{"compound": "ordered SnS₁.₅Se₀.₅", "system": "2D slab", "method": "DFT (r2SCAN)", "remark": "doubtful", "ionization potential [eV]": 6.54}
{"compound": "Ba₃HfTi₂O₉", "space_group": "#25", "system": "+2.4% biaxial strain in the (100) plane", "method": "DFT (PBE)", "cell volume per atom [Å^3/atom]": 14.3}
{"compound": "La₂WS₆", "space_group": "#148", "system": "at 4.5 GPa", "method": "DFT (PBE)", "volumetric change [%]": -6.982}
{"compound": "TiWN2", "space_group": "R-3m", "method": "PW91", "density of states N(E) averaged over approximately EF ± 0.2 eV [states/eV per atom]": 0.547, "⟨vF⟩ [10⁵ m/s]": 5.797}
{"compound": "ordered InSe₀.₅S₀.₅", "space_group": "#31", "method": "DFT (r2SCAN)", "effective mass of electrons [mₑ]": 0.36}
{"compound": "ZrSi₂O₆", "space_group": "#21", "method": "DFT (r2SCAN)", "cell volume per atom [Å^3/atom]": 17.0}
{"compound": "GeSiO4", "space_group": "Cmmm", "system": "+1.2% uniaxial strain along [100]", "method": "DFT (PBE)", "remark": "without LO-TO splitting", "highest optical phonon frequency at Γ [cm⁻¹]": 837}
{"compound": "GeSSe", "space_group": "#156", "system": "-0.8% biaxial strain in the (0001) plane", "method": "PBE+D3(BJ)", "lowest optical phonon frequency at Γ (imaginary shown as negative) [cm⁻¹]": 125.9}
{"compound": "tungsten ditelluride (WTe₂)", "system": "2D slab, +4% uniaxial strain in its plane, at right angles to a shortest lattice vector, other dimensions held", "method": "MS2", "density of states N(E) averaged over approximately EF ± 0.2 eV [states/eV per atom]": 0.190}
{"compound": "ordered NiGe₀.₂₅Si₀.₇₅", "space_group": "#6", "system": "-1% biaxial strain in the (001) plane", "method": "PW91", "calculated electronic band gap [eV]": 0.00}
{"compound": "ordered In₀.₂₅Ga₀.₇₅Se", "space_group": "#156", "system": "+2% biaxial strain in the (0001) plane, other dimensions held", "method": "PBE+D3(BJ)", "avg. NN distance rNN [Å]": 2.535, "shortest bond length from Ga to its first coordination sphere [Å]": 2.462, "maximum first-shell bond length around gallium [Å]": 2.623}
{"compound": "MgCd₅Se₃Te₃", "space_group": "#156", "method": "r2SCAN+SOC", "cell volume per atom [Å^3/atom]": 31.6}
{"compound": "PZT 50/50 (Pb₂ZrTiO₆)", "space_group": "#123", "system": "started as P4/mmm", "method": "MACE-MPA-0 (machine-learned potential)", "K0 [GPa]": 166, "measured": "PbZr0.5Ti0.5O3 (alloy): bulk modulus = 76 GPa (ceramic, sample possibly porous)"}
{"compound": "germanium selenide (GeSe)", "system": "2D slab, +1% uniaxial strain in its plane, at right angles to a shortest lattice vector", "method": "DFT (PBEsol)", "cell length a [Å]": 3.927, "cell length b [Å]": 4.091, "avg. NN distance rNN [Å]": 2.507, "thickness between the outermost atoms [Å]": 2.638, "shortest bond length from Se to its first coordination sphere [Å]": 2.507, "maximum first-shell bond length around selenium [Å]": 2.661}
{"compound": "Fe₂PCl", "system": "2D slab, +1% uniaxial strain along a shortest lattice vector, other dimensions held", "method": "DFT (PBEsol)", "remark": "doubtful: the cells may differ in a second way, such as a distortion that only some of them made, so their differences needn't come from the stated change", "vacuum work function [eV]": 5.40}
{"compound": "ordered HgSe₀.₂₅Te₀.₇₅", "space_group": "#156", "method": "DFT (PBE)", "lowest optical phonon frequency at Γ (imaginary shown as negative) [cm⁻¹]": 17.03}